Calculated properties

formula & symmetry & theory & remark & result \\
\hline
BaZn3Al2 & Cmcm & DFT-r2SCAN & - & elastic stiffness C11 103 GPa; elastic stiffness C12 35.0 GPa; elastic stiffness C13 42.2 GPa; elastic stiffness C22 104 GPa; elastic stiffness C23 27.9 GPa; elastic stiffness C33 91.2 GPa \\
C22H20N2O3 & P1 & r²SCAN+rVV10 & - & elastic stiffness C44 6.3 GPa; elastic stiffness C55 5.4 GPa; elastic stiffness C66 7.7 GPa; elastic stiffness C14 -1.4 GPa; elastic stiffness C15 -0.1 GPa; elastic stiffness C16 -1.6 GPa \\
orthorhombic CrTa2O5N & #31 & r²SCAN+U & - & elastic stiffness C44 222 GPa; elastic stiffness C55 118 GPa; elastic stiffness C66 121 GPa \\
tetragonal Rb2WBr2Cl4 & #139 & r²SCAN+U+rVV10 & - & elastic stiffness C11 35.1 GPa; elastic stiffness C12 6.4 GPa; elastic stiffness C13 12.0 GPa; elastic stiffness C33 27.7 GPa; elastic stiffness C44 10.9 GPa; elastic stiffness C66 6.0 GPa \\
tetragonal CoPdZn6 & #123 & DFT-r2SCAN & - & elastic stiffness C11 173 GPa; elastic stiffness C12 83.0 GPa; elastic stiffness C13 119 GPa; elastic stiffness C33 151 GPa; elastic stiffness C44 83.7 GPa; elastic stiffness C66 57.4 GPa \\
orthorhombic Ba3SbP & #65 & r²SCAN+rVV10 & - & elastic stiffness C11 45.9 GPa; elastic stiffness C12 23.1 GPa; elastic stiffness C13 14.1 GPa; elastic stiffness C22 56.3 GPa; elastic stiffness C23 15.1 GPa; elastic stiffness C33 56.9 GPa \\
cubic Sc3GaC & #221 & DFT-r2SCAN & - & elastic stiffness C11 248 GPa; elastic stiffness C12 37.2 GPa; elastic stiffness C44 86.5 GPa \\
orthorhombic ZnMn3F8 & #21 & r²SCAN+U & - & elastic stiffness C11 57.8 GPa; elastic stiffness C12 33.3 GPa; elastic stiffness C13 43.1 GPa; elastic stiffness C22 69.5 GPa; elastic stiffness C23 37.9 GPa; elastic stiffness C33 114 GPa \\
monoclinic BiZnFeO5 & #14 & r²SCAN+U & - & elastic stiffness C11 143 GPa; elastic stiffness C12 67.0 GPa; elastic stiffness C13 75.5 GPa; elastic stiffness C22 205 GPa; elastic stiffness C23 93.4 GPa; elastic stiffness C33 157 GPa \\
rhombohedral NiPdTe6 & #148 & r²SCAN+rVV10 & - & elastic stiffness C11 109 GPa; elastic stiffness C12 37.7 GPa; elastic stiffness C13 60.3 GPa; elastic stiffness C33 102 GPa; elastic stiffness C44 21.4 GPa; elastic stiffness C14 5.2 GPa \\
monoclinic Ta4Ru5Rh & #12 & DFT-r2SCAN & - & elastic stiffness C11 416 GPa; elastic stiffness C12 216 GPa; elastic stiffness C13 186 GPa; elastic stiffness C22 408 GPa; elastic stiffness C23 209 GPa; elastic stiffness C33 435 GPa \\
tetragonal ScHfTi2As2 & #107 & DFT-r2SCAN & - & elastic stiffness C11 196 GPa; elastic stiffness C12 111 GPa; elastic stiffness C13 74.8 GPa; elastic stiffness C33 266 GPa; elastic stiffness C44 81.5 GPa; elastic stiffness C66 125 GPa \\
CoFeGe2O6 & C2/c & r²SCAN+U & - & elastic stiffness C44 67.4 GPa; elastic stiffness C55 57.9 GPa; elastic stiffness C66 45.3 GPa; elastic stiffness C15 23.0 GPa; elastic stiffness C25 24.7 GPa; elastic stiffness C35 14.8 GPa \\
monoclinic Ag2BiZnF8 & #10 & DFT-r2SCAN & - & elastic stiffness C11 24.2 GPa; elastic stiffness C12 41.4 GPa; elastic stiffness C13 23.4 GPa; elastic stiffness C22 136 GPa; elastic stiffness C23 47.8 GPa; elastic stiffness C33 91.6 GPa \\
tetragonal Ca3MgAg2 & #123 & DFT-r2SCAN & - & elastic stiffness C11 54.1 GPa; elastic stiffness C12 23.1 GPa; elastic stiffness C13 27.2 GPa; elastic stiffness C33 40.1 GPa; elastic stiffness C44 18.1 GPa; elastic stiffness C66 15.2 GPa \\
YRh2Pt3 & Cmmm & DFT-r2SCAN & - & elastic stiffness C11 305 GPa; elastic stiffness C12 154 GPa; elastic stiffness C13 128 GPa; elastic stiffness C22 312 GPa; elastic stiffness C23 128 GPa; elastic stiffness C33 414 GPa \\
rhombohedral LiRuF6 & #148 & DFT-r2SCAN & - & elastic stiffness C15 -1.0 GPa \\
monoclinic Sc3GaO & #15 & DFT-r2SCAN & - & elastic stiffness C44 59.2 GPa; elastic stiffness C55 27.9 GPa; elastic stiffness C66 50.8 GPa; elastic stiffness C15 8.8 GPa; elastic stiffness C25 17.8 GPa; elastic stiffness C35 -19.9 GPa \\
orthorhombic Ca2Cu3P4 & #72 & DFT-r2SCAN & - & elastic stiffness C44 69.2 GPa; elastic stiffness C55 69.9 GPa; elastic stiffness C66 59.7 GPa \\
orthorhombic Mn6O5F7 & #38 & r²SCAN+U & - & elastic stiffness C11 229 GPa; elastic stiffness C12 74.3 GPa; elastic stiffness C13 119 GPa; elastic stiffness C22 159 GPa; elastic stiffness C23 25.5 GPa; elastic stiffness C33 376 GPa \\
Ca2PdPt3Si4 & P-4m2 & DFT-r2SCAN & - & elastic stiffness C11 198 GPa; elastic stiffness C12 75.7 GPa; elastic stiffness C13 119 GPa; elastic stiffness C33 206 GPa; elastic stiffness C44 58.5 GPa; elastic stiffness C66 19.5 GPa \\
monoclinic C14H16O3 & #11 & r²SCAN+rVV10 & elastically unstable & elastic stiffness C11 26.9 GPa; elastic stiffness C12 3.8 GPa; elastic stiffness C13 6.8 GPa; elastic stiffness C22 22.4 GPa; elastic stiffness C23 2.7 GPa; elastic stiffness C33 52.0 GPa \\
Mg8AgZn2 & C2/m & DFT-r2SCAN & - & elastic stiffness C11 76.0 GPa; elastic stiffness C12 20.4 GPa; elastic stiffness C13 31.5 GPa; elastic stiffness C22 94.5 GPa; elastic stiffness C23 35.0 GPa; elastic stiffness C33 89.6 GPa \\
tetragonal Ba2HfTe2S2 & #139 & r²SCAN+rVV10 & - & elastic stiffness C11 118 GPa; elastic stiffness C12 40.1 GPa; elastic stiffness C13 18.7 GPa; elastic stiffness C33 86.1 GPa; elastic stiffness C44 16.4 GPa; elastic stiffness C66 41.4 GPa \\